First-principles data

| Crystal | System | Functional | Remark | Result |
|---|---|---|---|---|
| an isolated pair of neutral Xe and Au atoms | lowest electronic state found, relative to the separate atoms | scalar-relativistic PBE0 | not checked against measurements | interatomic potential energy U(r) at r = 2.6 Å 0.202 eV; interatomic potential energy U(r) at r = 2.8 Å 0.034 eV |
| a-In–Ga–Zn–O with cation ratio In:Ga:Zn = 1:3:6 | Zn atom (neighbours O at 1.91, 1.94 and 2.08 Å; nearest metal Zn at 3.00 Å; 1.86 Å from the defect) at an O vacancy (charge +1; the missing O was bonded to 1 In, 1 Ga and 2 Zn; nearest metals Zn at 1.8 Å, Zn at 1.9 Å, Ga at 2.3 Å, In at 2.5 Å and Zn at 2.8 Å) | r²SCAN | not checked against measurements; a learned potential made the glass; the isotropic part lacks core polarization; this form is never the stable one in HSE06 | isotropic ⁶⁷Zn hyperfine coupling constant 243 MHz; smallest-magnitude ⁶⁷Zn A-tensor principal component 233 MHz; intermediate-magnitude principal value of the ⁶⁷Zn hyperfine tensor 236 MHz; ⁶⁷Zn hyperfine principal value (largest in magnitude) 261 MHz |
| the reaction B2H6(g) → 2 B(s) + 3 H2(g) | - | rev-vdW-DF2 | not checked against measurements | reaction energy (electronic) -0.13 eV; free energy change of the reaction at 200 °C, 1 bar of each gas -1.41 eV; free energy change of the reaction at 300 °C, 1 bar of each gas -1.61 eV; free energy change of the reaction at 400 °C, 1 bar of each gas -1.82 eV |
| mono-F-terminated Si(111), one F per top-layer Si | etch step (*Si)2SiF2 + F(g) → (*Si)SiF3 + *Si• (F• breaking the Si-Si back bond; once the site has reacted with 1 F2), in-plane supercell area: 1.15 nm2 | r²SCAN+rVV10 | an adsorbed atom starts beneath the surface; the path was followed in a higher electronic state | new Si–F bond length in the product 1.57 Å |
| zincblende aluminum phosphide | In_{Al}, electrically neutral | HSE06 | - | In–P distance to the 4 nearest P neighbors 2.51 Å; In–P bond-stretching force constant (4 nearest P neighbours) 6.7 eV/Å² |
| an isolated pair of neutral Tc and Ag atoms | lowest electronic state found, spin-unrestricted | scalar-relativistic r²SCAN | - | twice the total spin projection (2S_z) at 0.8 Å 2; twice the total spin projection (2S_z) at 0.9 Å 2; twice the total spin projection (2S_z) at 1 Å 2; twice the total spin projection (2S_z) at 1.1 Å 2; twice the total spin projection (2S_z) at 1.2 Å 2; twice the total spin projection (2S_z) at 1.3 Å 2 |
| CF2ClCF2Cl → CF2ClCFCl + F (gas phase) | parent molecule: 1,2-dichlorotetrafluoroethane | PBE0-D3(BJ)//ωB97X-D3(BJ) | not checked against measurements | 0 K bond dissociation energy 4.74 eV |
| amorphous In-Zn oxide (In:Zn = 5:1) | In atom (neighbours O at 2.09, 2.11, 2.15, 2.15 and 2.31 Å; nearest metal In at 3.09 Å; 2.41 Å from the defect) at an O vacancy (charge +1; the missing O was bonded to 3 In; nearest metals In at 2.3 Å, In at 2.4 Å, In at 2.8 Å, In at 3.0 Å and In at 3.2 Å) | LAK on r²SCAN geometries | a learned potential made the glass; it may ionize in a larger cell; this form is never the stable one in HSE06 | s-orbital spin population in the atom's PAW sphere 0.006 electrons; p-projected spin density integrated over the atomic PAW sphere 0.004 electrons; d-orbital spin population in the atom's PAW sphere 0.004 electrons |
| the gas-phase protolysis Ir(MeCp)(cod) + HCOOH → Ir(HCOO)(cod) + MeCpH | MeCpH: 1-methylcyclopentadiene, cod: 1,5-cyclooctadiene | PBE0-D3(BJ)//ωB97X-D3(BJ) | the same calculation in ωB97M-V missed its lab check on transition metals' reaction enthalpies | enthalpy of reaction at 298 K 94.3 kJ/mol |
| β-Si3N4(0001) with 6.0 NH2 and 6.0 NH per nm² | gain peak (mostly the Si-H stretch of SiH3 bonded to N; the higher in wavenumber of 2 such) in the infrared difference spectrum (after less before, reacting groups only, field normal to the surface, 20 cm-1 line width) of the step N-H* + SiH3(NiPr2) → N-SiH3* + HNiPr2, 1.5 nm² cell | r²SCAN+rVV10 | such values missed their lab check in r2SCAN+rVV10; the product may have lower forms | band position (harmonic approximation) 2206 cm^-1 |
| dehydrated amorphous SiO2 with strained, exposed Si sites and 1.4 free OH/nm² | Cl atom (bonded to Hf; one of 4 alike) of intact adsorbed HfCl4, at a coverage of 0.69/nm² | r²SCAN on r²SCAN+rVV10 geometries | one small patch, and a learned potential made the glass; the surface is metastable, as it has a lower form; at best metastable, as a reacted form is lower | Bader atomic charge q(Cl) in the electronic ground state -0.62 e; Cl Bader charge (core-hole state, incl. hole charge) 0.09 e; ΔN_Bader of the adsorbate (core-hole state minus ground state, overestimates charge transfer) 0.08; peak-to-peak variation of the initial-state chlorine 2p3/2 shift among like atoms 0.13 eV |
| gaseous SiH2(OH) | name: dihydrido(hydroxo)silicon | ωB97M-V//ωB97X-D3(BJ) | - | silicon 3p content of the orbital vacated by vertical electron removal 61 %; silicon 3s content of the orbital vacated by vertical electron removal 14 %; oxygen 2p content of the orbital vacated by vertical electron removal 12 %; hydrogen 1s content of the orbital vacated by vertical electron removal 9 %; fraction of the vertically ionized orbital outside the occupied free-atom shells 4 %; r_rms of the orbital vacated on vertical ionisation 1.6 Å |